Computed values

PET-OMAD-S (machine-learned potential) predicts that a vanadium atom occupying a Nb lattice site in NbSi$_{2}$ (#151) (1 in 9) has a ΔE$_{sub}$ of 0.41 eV.
PBE predicts that a $\mathrm{Sr_{Ba}}$ center in BaPbZr$_{2}$O$_{6}$ (#25) (1 in 4) has a ΔE$_{sub}$ of 0.04 eV.
SCAN predicts that Cd substituting for Li in RbLi2H3 (P-3m1) (1 in 8) (remark: doubtful: it includes the strain energy of another functional's geometry) has a ΔE$_{sub}$ of 2.16 eV.
LDA predicts that a $\mathrm{Ru_{Ir}}$ center (next to 2 Ir, 2 Ni and 6 Si) in Ir$_{2}$PtNiSi$_{4}$ (#6) (1 in 8) (remark: doubtful: it includes the strain energy of another functional's geometry) has a ΔE$_{sub}$ of 0.44 eV.